Calculated properties

Crystal, Space group, System, Method, Remark, Result
zinc-blende GaAs, F-43m, "S on As's site next to a vacancy of As, net spin 1 μB at charge +1 and 0 μB at charge 0", DD-r2SCAN, one charge is never the lowest (negative U), transition level above valence band (+1/0) 0.40 eV; transition level below conduction band (+1/0) 0.95 eV
an extra Ir atom in borosilicate glass with four B to 15 Si, -, mean over cells' lowest sites, PBEsol on r2SCAN geometries, not checked against measurements; the glass is a bond-switching model; inside a band, transition level above valence band (+3/+2) -0.60 eV
AlGa3P4, P-43m, "Sb(Al), alloy with an ordered atomic arrangement", DD-RSH-CAM, a charge may not be stable, transition level above valence band (0/-1) 2.36 eV; transition level below conduction band (0/-1) 0.02 eV
ceria (ceric oxide), Fm-3m, Ni(i), DFT-HSE06, a lower state may be missing; less sure for a partly filled d or f shell; r2SCAN misplaces the host's 4f levels; the host's gap may be too narrow; this method missed its lab check, transition level above valence band (+2/+1) 2.62 eV; transition level below conduction band (+2/+1) 1.01 eV; transition level above valence band (+1/0) 3.24 eV; transition level below conduction band (+1/0) 0.39 eV
Zn3MgSe4, P-43m, "B(Se), alloy with an ordered atomic arrangement", G0W0@r2SCAN + r2SCAN relaxation energies, may be too deep; the host's gap may be too narrow; not converged with the cell's size; not checked against measurements, transition level above valence band (-1/-2) 2.50 eV
hafnium zirconate, Pc, "Al(Hf), M_tot = 1 μ_B at q = 0, M_tot = 0 μ_B at q = -1", DFT-r2SCAN, the same atoms are lower as another defect; this method missed its lab check, transition level above valence band (0/-1) 0.39 eV; transition level below conduction band (0/-1) 4.08 eV
rutile titanium(IV) oxide, P4_2/mnm, "Ru(Ti), M_tot = 1 μ_B at q = +3, M_tot = 2 μ_B at q = +2", HISS, depends on the cell's size; the host itself traps this carrier about as well; this method missed its lab check, transition level above valence band (+3/+2) 0.41 eV; transition level below conduction band (+3/+2) 3.75 eV
rutile MgF2, P42/mnm, P on Mg's site, DD-RSH-CAM, a charge may not be stable; the host's gap may be too wide, transition level above valence band (-3/-4) 13.01 eV; transition level below conduction band (-3/-4) 1.21 eV
low quartz (silicon(IV) oxide), -, "C(Si)-F(O), total magnetic moment 1 μB for q = 0 and 0 μB for q = -1, metastable configuration at q = -1", DFT-r2SCAN, it has rearranged away from the named sites; this method missed its lab check, transition level above valence band (0/-1) 5.57 eV; transition level below conduction band (0/-1) 1.04 eV
zinc-blende ZnS, F-43m, "Ag on Zn's site next to a vacancy of Zn, in its lowest form at each charge", HSEsol, not checked against measurements, transition level above valence band (-1/-2) 1.49 eV; pressure coefficient of the transition level's height above the valence band (-1/-2) -27 meV/GPa; pressure coefficient of the transition level's depth below the conduction band (-1/-2) 85 meV/GPa
interstitial Nb inside the layer in free-standing monolayer 2H-MoS2, -, -, DFT-HSE06, the same atoms are lower as another defect; such values missed their lab check, transition level above valence band (+2/+1) -0.44 eV; transition level below conduction band (+2/+1) 2.66 eV; transition level relative to the vacuum level (+2/+1) -6.81 eV; transition level above valence band (+1/0) 0.41 eV; transition level below conduction band (+1/0) 1.81 eV; transition level relative to the vacuum level (+1/0) -5.97 eV
Al3InP4, P-43m, "Ni(In), alloy with an ordered atomic arrangement", r2SCAN with HSE06 band edges, not converged with the cell's size; less sure for a partly filled d or f shell; a charge may not be stable; the host's gap may be too narrow; this method missed its lab check, transition level above valence band (+1/0) 0.05 eV; transition level below conduction band (+1/0) 2.35 eV
4H-SiC, P63mc, "N on C's site next to N on C's site, in its lowest form at each charge", DFT-HSE06, the pair may not be bound; its two charges lie on unlike sites or axes; one charge is only metastable; not checked against measurements, transition level above valence band (+1/0) 2.76 eV; pressure coefficient of the transition level's height above the valence band (+1/0) 24 meV/GPa; pressure coefficient of the transition level's depth below the conduction band (+1/0) -22 meV/GPa
AlInP2, P-4m2, Ba(Al), DD-RSH-CAM, a charge may not be stable; this method missed its lab check, transition level above valence band (+2/0) 0.19 eV; transition level below conduction band (+2/0) 2.19 eV
monoclinic HfO2, P21/c, "C on O's site next to La on Hf's site, on the O site with 4 Hf neighbours at a mean 2.20 Å, net spin 0 μB at charge -1 and 1 μB at charge -2, in a metastable form at charge -2", DFT-r2SCAN, this method missed its lab check, transition level above valence band (-1/-2) 3.00 eV; transition level below conduction band (-1/-2) 1.58 eV
cubic Sc2O3, Ia-3, "Rh on Sc's site, on the 8a site with 6 O neighbours at a mean 2.12 Å", DFT-HSE06, less sure for a partly filled d or f shell; the host's gap may be too narrow, transition level above valence band (+2/+1) 0.73 eV; transition level below conduction band (+2/+1) 4.98 eV; transition level above valence band (+1/0) 1.66 eV; transition level below conduction band (+1/0) 4.05 eV; transition level above valence band (0/-1) 4.05 eV; transition level below conduction band (0/-1) 1.66 eV
α-aluminum(III) oxide, R-3c, "Mo(Al), M_tot = 1 μ_B at q = +2, M_tot = 2 μ_B at q = +1", DD-r2SCAN, -, transition level above valence band (+2/+1) 2.98 eV; transition level below conduction band (+2/+1) 7.17 eV
germanium, -, "C(Ge)-N(Ge), lowest-energy configuration for each charge state", DD-r2SCAN, -, transition level above valence band (0/-1) 0.30 eV; pressure coefficient of the transition level's height above the valence band (0/-1) -4 meV/GPa; pressure coefficient of the transition level's depth below the conduction band (0/-1) 52 meV/GPa
bixbyite yttrium sesquioxide, -, "Ge(Y)-H(i), lowest-energy configuration for each charge state", DFT-r2SCAN, the pair may not be bound; its two charges lie on unlike sites or axes; not checked against measurements, transition level above valence band (0/-2) 3.28 eV; pressure coefficient of the transition level's height above the valence band (0/-2) 11 meV/GPa; pressure coefficient of the transition level's depth below the conduction band (0/-2) 16 meV/GPa
added tungsten atom in amorphous SiOₓ at x = 1.5, -, averaged over cells with only the lowest-energy site of each counted, r2SCAN+rVV10 on r2SCAN geometries, not checked against measurements; the glass is a bond-switching model, transition level above valence band (+1/0) 0.58 eV
zircon-type hafnium(IV) silicate, -, Pd(Si), DFT-HSE06, less sure for a partly filled d or f shell; the host's gap may be too narrow, transition level above valence band (+1/0) 1.10 eV; transition level below conduction band (+1/0) 6.14 eV; transition level above valence band (0/-1) 2.34 eV; transition level below conduction band (0/-1) 4.90 eV; transition level above valence band (-1/-2) 3.68 eV; transition level below conduction band (-1/-2) 3.56 eV
Ge4SeS3, P-1, "Si(S), ordered compound, not a random alloy, Wyckoff site 2i, 3 × Ge at d_avg = 2.44 Å", r2SCAN+rVV10 with HSE06 band edges, a charge may not be stable, transition level above valence band (-1/-2) 0.64 eV; transition level below conduction band (-1/-2) 0.98 eV
Cl on N's site beside Cl on N's site in free-standing monolayer h-BN, -, -, dielectric-dependent range-separated hybrid r2SCAN, the same atoms are lower as another defect; an unsure charge correction; a charge is only barely stable; such values missed their lab check, transition level above valence band (-1/-2) 7.63 eV; transition level relative to the vacuum level (-1/-2) -0.21 eV
substitutional N on the O site in amorphous Ga-Zn-O (Ga:Zn = 1:2), -, at an O site with original bond lengths of 1.86 and 1.88 Å (Ga–O) and 1.96 Å (Zn–O), DFT-HSE06, "a learned potential made the glass; not checked against measurements, and a related check on crystals missed; one site in one model", transition level above valence band (+1/-1) 1.36 eV
CdMg3Te4, P-43m, "Ta(Mg), alloy with an ordered atomic arrangement", DD-RSH-CAM, "spin-orbit coupling matters here, and is left out; less sure for a partly filled d or f shell", transition level above valence band (+3/+2) 0.33 eV; transition level below conduction band (+3/+2) 3.02 eV; transition level above valence band (+2/+1) 0.81 eV; transition level below conduction band (+2/+1) 2.55 eV; transition level above valence band (+1/0) 2.44 eV; transition level below conduction band (+1/0) 0.91 eV
monoclinic gallium sesquioxide, -, "O(i), total magnetic moment 0 μB for q = 0 and 1 μB for q = -1, metastable configuration at q = 0", DFT-HSE06, one charge is never the lowest (negative U), transition level above valence band (0/-1) 3.52 eV; transition level below conduction band (0/-1) 0.69 eV
hexagonal lanthanum sesquioxide, P-3m1, "C(O), total magnetic moment 1 μB for q = +3 and 2 μB for q = +2, metastable configuration at q = +3", DFT-r2SCAN, one charge is never the lowest (negative U); this method missed its lab check, transition level above valence band (+3/+2) 1.27 eV; transition level below conduction band (+3/+2) 2.96 eV
excess Co atom in non-crystalline Zr2Al2O7, -, averaged over cells with only the lowest-energy site of each counted, HSE06 on r2SCAN geometries, not checked against measurements; a learned potential made the glass; charge or spin leaves the guest in some cells, transition level above valence band (+1/0) 4.49 eV; transition level above valence band (0/-1) 4.65 eV
alpha-As2Te3, C2/m, interstitial C, r2SCAN+rVV10 with HSE06 band edges, "a lower state may be missing; spin-orbit coupling matters here, and is left out; this method missed its lab check", transition level above valence band (+2/+1) 0.34 eV; transition level below conduction band (+2/+1) 0.42 eV
ZnMgSe2, P-4m2, "Ta(Zn), alloy with an ordered atomic arrangement", r2SCAN+rVV10 with HSE06 band edges, "spin-orbit coupling matters here, and is left out; less sure for a partly filled d or f shell; an unsure finite-size correction; the host's gap may be too narrow", transition level above valence band (+3/+2) 0.59 eV; transition level below conduction band (+3/+2) 2.35 eV
α-quartz germanium(IV) oxide, P3_121, "Hf(Ge)-V(O), lowest-energy configuration for each charge state", DFT-HSE06, the pair may not be bound; its two charges lie on unlike sites or axes; not checked against measurements, transition level above valence band (+2/0) 3.31 eV
aluminium nitride, -, "Ir(Al), M_tot = 1 μ_B at q = +1, M_tot = 2 μ_B at q = 0", DD-r2SCAN, -, transition level above valence band (+1/0) 2.70 eV; transition level below conduction band (+1/0) 3.95 eV